Computed values

When tetragonal K2NaNbO4 [#82] is calculated with PBEsol, the a is 5.717 Å, the unit-cell parameter c is 9.268 Å, the mass per unit volume is 2.829 g/cc and the nearest-neighbor distance averaged over all atoms is 2.112 Å.
When Rb2AgRhH6 [P-3m1] is calculated with OFR2, the formation energy per atom is -0.3 eV/atom.